Task: estimate the RPBE result for the Y adatom on Al/Y-terminated D019 Al3Y(0001) (ideal bulk termination) (remark: the same calculation in r2SCAN missed its lab check on pure metals' adatoms; this ideal face wouldn't be stable in equilibrium).
Answer: hopping barrier 1.77 eV, diffusion activation energy including the defect formation energy, for the stoichiometric crystal at 300 °C 2.13 eV and migration barrier counted from the lowest metastable state on its path 0.86 eV

Q: What does rev-vdW-DF2 give for the reaction SiCl2N(C(CH3)(NCH(CH3)2))(CH(CH3)2)* → SiClN(C(CH3)(NCH(CH3)2))(CH(CH3)2)* + Cl* on Si-terminated NiSi2(111) (remark: this method missed its lab check)?
A: The activation energy from the adsorbed reactant is 0.26 eV.

Q: What does PBE0-D3(BJ)//ωB97X-D3(BJ) give for the loss of H⁻ on electron attachment to an isolated CF3CH=CHF molecule to leave neutral CF3CHCF (parent molecule: (E)-1,3,3,3-tetrafluoropropene) (remark: not checked against measurements)?
A: The thermochemical threshold at 0 K is 4.10 eV.

Q: What does r2SCAN on r2SCAN+rVV10 geometries give for a Hf atom (in Cl3Hf; bonded to 3 Cl, and to 2 O of the surface) of the adsorbed product of the step HfCl4 → HfCl3* + Cl* on adsorbate-free β-Ga2O3(010) (θ = 0.73 nm⁻²) (remark: the surface is metastable, as it has a lower form; the product may have lower forms)?
A: The ground-state q_Bader(Hf) is 2.44 e, the atoms-in-molecules (AIM) charge on Hf with the core vacancy present and its charge counted is 2.50 e and the Bader electrons gained by the adsorbate upon core-hole creation (overestimates the charge transfer) is 0.50.

Q: What does PBE0-D3(BJ) on r2SCAN+rVV10 geometries give for one H2O molecule in vitreous InGaZnO4 (at the minimum-energy site of one simulation cell, centre 2.01 Å from the closest atom of the guest-free glass, closest contact H···O = 1.46 Å) (remark: not checked against measurements; a learned potential made the glass; for the intact gas, which may also react with the glass)?
A: The energy of solution from the gas phase (negative if energetically favourable) is -0.31 eV.

Task: estimate the r2SCAN+rVV10 result for the reaction O-H* + Sn(NMe2)4 → O-Sn(NMe2)3* + HNMe2 (first ligand exchange) on monoclinic HfO2(001) ALD starting surface with 7.6 bridging hydroxyls (OH) per nm² (lateral cell area of 1.06 nm²) (remark: this method missed its lab check on barriers; a barrierless path may exist).
Answer: maximum uphill energy along the full pathway through desorption, from any state to any later one 0.66 eV

Task: estimate the hybrid DFT (HSE06) result for Al replacing Hf in the Ti3AlC(001) / a-HfO2 / Ti3AlC(001) stack (N = 7.2×10¹³ cm⁻², a-HfO2 site coordinated to 7 O, 9.1 Å from the electrode's outermost plane at interface 2) (remark: one site in one model; run without spin; a hybrid's energy for a metal is a doubtful reference; not checked against measurements).
Answer: E_f at the electrode Fermi level, relative to fcc Al and hcp Hf 0.83 eV

Task: estimate the DFT-PBEsol result for Hf0.5Zr0.5O2 with the monoclinic P21/c structure, Y acceptors on 6.25% of the cation sublattice, O-site vacancies (1.56%) providing charge compensation (in-plane lattice fixed to the polar phase's (001) plane at -2% biaxial strain, most stable orientation of this phase, one Hf15Zr15Y2O63 special quasirandom structure) (remark: not checked against measurements).
Answer: film energy relative to the polar orthorhombic phase (Pca2_1) film -28.8 meV per formula unit

Task: estimate the scalar-relativistic CCSD(T) result for the isolated neutral B–Ni diatomic system (lowest electronic state found, relative to the separated-atom limit) (remark: not checked against measurements).
Answer: pair interaction energy at an interatomic distance of 0.1 Å 9938.9 eV, pair interaction energy at an interatomic distance of 0.125 Å 6923.8 eV, pair interaction energy at an interatomic distance of 0.15 Å 5039.4 eV, pair interaction energy at an interatomic distance of 0.2 Å 2876.1 eV, pair interaction energy at an interatomic distance of 0.25 Å 1762.4 eV and pair interaction energy at an interatomic distance of 0.3 Å 1148.2 eV

Q: What does B3LYP-D4/C-PCM give for the first intermediate in the aqueous cleavage of the Si-N bond of Si(NH2)2(OH)-NHSiH3 (a cluster model of silicon nitride) by acid hydrolysis with H3O⁺ (3 further explicit waters, etchant at 1 mol/L, associative path; at this point: adduct)?
A: The length of the Si–N bond to the leaving group is 1.727 Å.

Q: What does a collision-limit estimate on r2SCAN-D4//PBE0-D3(BJ) give for the gas-phase reaction AlH3(NH3) → AlH3 + NH3 (remark: not checked against measurements)?
A: The upper limit of log10 k∞ (k∞ in s⁻¹) at 200 °C is 3.6, the upper limit of log10 k∞ (k∞ in s⁻¹) at 300 °C is 5.9 and the upper limit of log10 k∞ (k∞ in s⁻¹) at 400 °C is 7.4.

Task: estimate the ωB97M(2)//PBE0-D3(BJ) result for the gas-phase reaction Cu(NEtMe) → Cu(NHMe) + C2H4 (remark: not checked against measurements; the program warned about an electronic state).
Answer: one-step enthalpy of the transition state relative to the reactants at 298 K 230.4 kJ mol⁻¹

Task: estimate the LDA on r2SCAN+rVV10 geometries result for an unsupported (101) thin film of I41/amd anatase TiO2 with a thickness of 4 metal-atom layers (biaxial strain ε = +2%, bare surfaces) (remark: not checked against measurements).
Answer: specific surface energy (mean of both faces, relative to the equally strained crystal) 0.83 J m-2 and absolute difference in E_vac between the top and bottom surfaces 0.00 eV

Task: estimate the B2GP-PLYP-D3(BJ)//ωB97X-D3(BJ) result for the gas-phase ion-pair formation e⁻ + AcOEt → OEt⁻ + CH3CO⁺ + e⁻ (parent molecule: ethyl acetate) (remark: not checked against measurements).
Answer: thermochemical threshold at 0 K 9.47 eV

Q: What does r2SCAN ΔSCF on r2SCAN+rVV10 geometries give for a C atom (bonded to 3 H and Ga, and to Al of the surface) of intact adsorbed GaMe3 on clean α-Al2O3(0001) surface (θ = 0.73 nm⁻²) (remark: its lab check passed, but had no case like this; at best metastable, as a reacted form is lower)?
A: The C 1s core ionization energy (relative to the vacuum level of the surface with no adsorbate, calibrated using one experimental peak) is 289.60 eV.

Q: What does DFT-PBEsol give for nitrogen interstitial at an edge dislocation with Burgers vector b = 1/2⟨110⟩ in elemental rhodium (Fm-3m) (b = 1/2⟨110⟩, line direction ⟨112⟩, slip plane (111), defect spacing of 9.3 Å along the line)?
A: The nearest-neighbor distance of N at the dislocation core is 1.89 Å, the q_Löwdin(N) at the dislocation core is -0.51 e, the distance of the lowest-energy site from the dislocation core centre is 3.4 Å and the excess Voronoi cell volume at its preferred segregation site in the solute-free core is 4.8 %.